Formula	Symmetry	Case	Method	Remark	Result
BaN2	C2/c	(010) surface, 4.4 Å film	PBE	doubtful: it includes the strain energy of another functional's geometry	surface energy 0.58 J/m²
orthorhombic Zr₃HfN₄	Fmmm	-	PBE	-	volume 12.0 Å³ per atom
trigonal Sn₃SiGe₄	P3m1	-	SCAN	-	density of states within about 0.4 eV of the Fermi level 0.149 states/eV per atom
L10 NiCu	-	-	r2SCAN	doubtful	density of states within about 0.4 eV of the Fermi level 0.957 states/eV per atom; spin polarisation near the Fermi level -47.93 %; largest spin moment on one atom 0.353 μB